{"compound": "K2Sn2O3", "space_group": "I213", "method": "r²SCAN", "elastic stiffness constant C11 [GPa]": 48.7, "elastic stiffness constant C12 [GPa]": 15.5, "elastic stiffness constant C44 [GPa]": 20.7}
{"compound": "tetragonal MgHfCu₂", "space_group": "P4/mmm", "method": "r²SCAN", "elastic stiffness constant C11 [GPa]": 119, "elastic stiffness constant C12 [GPa]": 72.7, "elastic stiffness constant C13 [GPa]": 72.7, "elastic stiffness constant C33 [GPa]": 145, "elastic stiffness constant C44 [GPa]": 55.4, "elastic stiffness constant C66 [GPa]": 75.3}
{"compound": "LaP2", "space_group": "Cc", "method": "r²SCAN", "elastic stiffness constant C11 [GPa]": 120, "elastic stiffness constant C12 [GPa]": 46.8, "elastic stiffness constant C13 [GPa]": 43.9, "elastic stiffness constant C22 [GPa]": 122, "elastic stiffness constant C23 [GPa]": 41.3, "elastic stiffness constant C33 [GPa]": 130}
{"compound": "Ti3AlO", "space_group": "Cmcm", "method": "r²SCAN", "elastic stiffness constant C11 [GPa]": 270, "elastic stiffness constant C12 [GPa]": 111, "elastic stiffness constant C13 [GPa]": 114, "elastic stiffness constant C22 [GPa]": 264, "elastic stiffness constant C23 [GPa]": 88.4, "elastic stiffness constant C33 [GPa]": 238}
{"compound": "orthorhombic La₂MgZn₂", "space_group": "Cmmm", "method": "r²SCAN", "elastic stiffness constant C11 [GPa]": 70.9, "elastic stiffness constant C12 [GPa]": 40.4, "elastic stiffness constant C13 [GPa]": 35.1, "elastic stiffness constant C22 [GPa]": 54.0, "elastic stiffness constant C23 [GPa]": 31.7, "elastic stiffness constant C33 [GPa]": 35.6}
{"compound": "orthorhombic HfTiN", "space_group": "Cmmm", "method": "r²SCAN", "elastic stiffness constant C11 [GPa]": 371, "elastic stiffness constant C12 [GPa]": 110, "elastic stiffness constant C13 [GPa]": 96.4, "elastic stiffness constant C22 [GPa]": 422, "elastic stiffness constant C23 [GPa]": 119, "elastic stiffness constant C33 [GPa]": 433}
{"compound": "monoclinic Ba₂Ca(PO₄)₂", "space_group": "C2/m", "method": "r²SCAN", "remark": "elastically unstable", "elastic stiffness constant C46 [GPa]": -10.3}
{"compound": "trigonal Sr₃Al₂ZrO₉", "space_group": "P3̄m1", "method": "r²SCAN", "elastic stiffness constant C11 [GPa]": 280, "elastic stiffness constant C12 [GPa]": 101, "elastic stiffness constant C13 [GPa]": 104, "elastic stiffness constant C33 [GPa]": 273, "elastic stiffness constant C44 [GPa]": 79.4, "elastic stiffness constant C14 [GPa]": -5.1}
{"compound": "monoclinic Y₆RhP₂S₃", "space_group": "C2/m", "method": "r²SCAN", "elastic stiffness constant C44 [GPa]": 78.4, "elastic stiffness constant C55 [GPa]": 45.3, "elastic stiffness constant C66 [GPa]": 45.9, "elastic stiffness constant C15 [GPa]": 15.4, "elastic stiffness constant C25 [GPa]": -7.6, "elastic stiffness constant C35 [GPa]": -2.0}
{"compound": "orthorhombic Na₂SrZnSb₂", "space_group": "Pmc2₁", "method": "r2SCAN+rVV10", "elastic stiffness constant C44 [GPa]": 18.9, "elastic stiffness constant C55 [GPa]": 25.7, "elastic stiffness constant C66 [GPa]": 11.7}
{"compound": "orthorhombic C₄H₇AgN₂O₃", "space_group": "C222₁", "method": "r2SCAN+rVV10", "elastic stiffness constant C44 [GPa]": 10.8, "elastic stiffness constant C55 [GPa]": 7.5, "elastic stiffness constant C66 [GPa]": 7.5}
{"compound": "SrCa6Mg2", "space_group": "C2/m", "method": "r²SCAN", "elastic stiffness constant C46 [GPa]": -1.5}
{"compound": "tetragonal Na₂LiBe₂H₇", "space_group": "P4̄2₁m", "method": "r²SCAN", "elastic stiffness constant C11 [GPa]": 49.3, "elastic stiffness constant C12 [GPa]": 21.5, "elastic stiffness constant C13 [GPa]": 13.2, "elastic stiffness constant C33 [GPa]": 55.2, "elastic stiffness constant C44 [GPa]": 16.7, "elastic stiffness constant C66 [GPa]": 23.3}
{"compound": "tetragonal CuMg₃₀MnO₃₂", "space_group": "P4/mmm", "method": "r2SCAN+U", "elastic stiffness constant C11 [GPa]": 273, "elastic stiffness constant C12 [GPa]": 127, "elastic stiffness constant C13 [GPa]": 96.4, "elastic stiffness constant C33 [GPa]": 318, "elastic stiffness constant C44 [GPa]": 151, "elastic stiffness constant C66 [GPa]": 147}
{"compound": "tetragonal Ti₅Ir₃", "space_group": "P4/mmm", "method": "r²SCAN", "elastic stiffness constant C11 [GPa]": 262, "elastic stiffness constant C12 [GPa]": 179, "elastic stiffness constant C13 [GPa]": 171, "elastic stiffness constant C33 [GPa]": 243, "elastic stiffness constant C44 [GPa]": 118, "elastic stiffness constant C66 [GPa]": 106}
{"compound": "orthorhombic ZnNiTiO₄", "space_group": "Imma", "method": "r2SCAN+U", "elastic stiffness constant C44 [GPa]": 88.3, "elastic stiffness constant C55 [GPa]": 80.2, "elastic stiffness constant C66 [GPa]": 49.6}